Computed values

According to r²SCAN+rVV10, the ligand transfer F* + AlCl(CH3)2 → Cl* + AlF(CH3)2, which hands Cl to a top Si atom (originally bonded to 3 O and 1 F) on amorphous SiO$_{2}$ film surface carrying 4.1 fluorine atoms per nm² (lateral cell area of 1.45 nm²) (remark: one patch of a glass that a learned potential made) has a r(Cl-Si) at the TS, bond formed of 2.40 Å, a r(Al-F) at the TS, bond formed of 1.86 Å, an interatomic Al-Cl distance in the activated complex (bond cleaved by the reaction) of 2.27 Å, an interatomic F-Si distance in the activated complex (bond cleaved by the reaction) of 1.76 Å and a lower bound on the imaginary frequency of the transition state of 63 1/cm. At the r²SCAN+rVV10 level, the reaction SnCl3* → SnCl2* + Cl* (decomposition of an adsorbed fragment; the group's Cl moves to a surface Si atom that is three or more bonds from its site, and its Sn atom bonds to a surface Si atom that is three or more bonds from its site) at the two atoms of one dimer (Si-SnCl3 and Si-Cl) on (001)-(2×1) surface of Si, clean away from the reaction site (2.36 nm² slab cell) (remark: the saddle covers only a later part of the step; the surface rearranged as it relaxed) shows a transition-state interatomic distance of the Cl–Si bond made in the reaction of 2.10 Å, a transition-state interatomic distance of the Sn–Si bond made in the reaction of 3.16 Å, a R(Sn-Cl) in the transition-state geometry, bond broken of 4.91 Å and a lower bound on the imaginary frequency of the transition state of 22 1/cm.